Calculated properties

[PBEsol] amorphous SiO2 slab bearing 4.1 OH per square nanometer of surface, band of the symmetric Si-C stretch of CH3 bonded to Si (mixed with the motion of the slab's own bonds; symmetric Si-O stretch of O bonded to two Si; one mode per cell) at the reacting site after the step O-H* + SiMe3(NMe2) → O-SiMe2(NMe2)* + CH4, supercell cross-section 1.5 nm² (remark: not checked against measurements; one small patch, and a learned potential made the glass; the product may have lower forms; less sure, as it couples to atoms that were held; rough, from few k-points): integrated IR absorption intensity per cell, summed over both in-plane polarisations = 22 km/mol